{"formula": "MgO2", "sg": "Pa-3", "case": "In substituting for Mg, 6.25% In", "xc": "r2SCAN meta-GGA", "lattice constant a [Å]": 4.868, "mean distance from the doped site to its 6 nearest neighbours [Å]": 2.170, "change in volume per atom [%]": 2.080}
{"formula": "2H-TaS2", "case": "tantalum-site rhodium, substituted fraction x = 1/8", "xc": "r²SCAN+D3(BJ)", "lattice constant a [Å]": 3.303, "lattice constant c [Å]": 12.06, "mean distance from the doped site to its 6 nearest neighbours [Å]": 2.431, "change in volume per atom [%]": -1.211}